Simulation summary

Crystal, Space group, Case, Theory, Remark, ¹⁷⁷Hf Fermi contact hyperfine interaction [MHz], Dipolar ¹⁷⁷Hf hyperfine coupling constant T (A∥ = a_iso + 2T) [MHz]
monoclinic HfO2, P21/c, "Al on Hf's site next to W on Hf's site, charge -1, spin 1, about C1 symmetry, nucleus: Hf with 7 O at 2.03 to 2.27 Å, 3.3 Å from the atom with the most spin", HSE06, hardly checked against measurements for such a metal; the isotropic part lacks core polarization, 4.80, 0.23